Crystal  Space group  Method  Bulk modulus [GPa]
HgCd6SeTe6  Cm  PET-OMAD-S (machine-learned potential)  41